r2SCAN+U+rVV10 run on β-TiCl3 (remark: without scattering by spins) finished: lattice thermal conductivity along a at 300 K by the Boltzmann equation in r2SCAN+U = 0.92 W/(m K), lattice thermal conductivity along b at 300 K by the Boltzmann equation in r2SCAN+U = 0.92 W/(m K), lattice thermal conductivity along c at 300 K by the Boltzmann equation in r2SCAN+U = 14.72 W/(m K), mean lattice thermal conductivity with one isotope of each element at 300 K by the Boltzmann equation in r2SCAN+U = 5.74 W/(m K), lattice thermal conductivity in its best direction at 300 K by the Boltzmann equation in r2SCAN+U = 14.72 W/(m K)
r2SCAN+U run on MgNiO2 (space group I41/amd) (remark: without scattering by spins) finished: lattice thermal conductivity along a at 300 K by the Boltzmann equation in r2SCAN+U = 37.98 W/(m K), lattice thermal conductivity along b at 300 K by the Boltzmann equation in r2SCAN+U = 37.98 W/(m K), lattice thermal conductivity along c at 300 K by the Boltzmann equation in r2SCAN+U = 35.71 W/(m K), lattice thermal conductivity in its best direction at 300 K by the Boltzmann equation in r2SCAN+U = 37.98 W/(m K), mean lattice thermal conductivity with one isotope of each element at 300 K by the Boltzmann equation in r2SCAN+U = 38.28 W/(m K)
r2SCAN+U run on NaNi2O4 (space group Imma) (remark: without scattering by spins) finished: lattice thermal conductivity along a at 300 K by the Boltzmann equation in r2SCAN+U = 10.34 W/(m K), lattice thermal conductivity along b at 300 K by the Boltzmann equation in r2SCAN+U = 5.93 W/(m K), lattice thermal conductivity along c at 300 K by the Boltzmann equation in r2SCAN+U = 6.65 W/(m K), lattice thermal conductivity in its best direction at 300 K by the Boltzmann equation in r2SCAN+U = 10.34 W/(m K), mean lattice thermal conductivity with one isotope of each element at 300 K by the Boltzmann equation in r2SCAN+U = 7.69 W/(m K)
r2SCAN+U run on BaCuAs2O7 (space group P21/c) (remark: without scattering by spins) finished: lattice thermal conductivity along a at 300 K by the Boltzmann equation in r2SCAN+U = 1.35 W/(m K), lattice thermal conductivity along b at 300 K by the Boltzmann equation in r2SCAN+U = 2.35 W/(m K), lattice thermal conductivity along c at 300 K by the Boltzmann equation in r2SCAN+U = 2.22 W/(m K), lattice thermal conductivity in its best direction at 300 K by the Boltzmann equation in r2SCAN+U = 2.35 W/(m K), mean lattice thermal conductivity with one isotope of each element at 300 K by the Boltzmann equation in r2SCAN+U = 1.89 W/(m K)